* Bi1 O4 Y1 (001) [P2/c], t_film = 10.9 Å: r²SCAN+D3(BJ) electron affinity χ 6.12 eV
* Bi2 I1 In1 S4 (010) [C2/m], t_film = 7.9 Å: r2SCAN meta-GGA electron affinity χ 3.81 eV
* GeSiC2 [Ama2], (100) surface, 5.3 Å film: r²SCAN+SOC electron affinity χ 4.66 eV
* F6 K2 Na1 Rh1 (110) [Fm-3m], t_film = 11.8 Å: r²SCAN+SOC electron affinity χ 3.11 eV